Q: What does r2SCAN meta-GGA give for La6BiO6(SeO3)2(OH)Se2 (space group P1)?
A: The net spin moment is 0.00 μB per atom.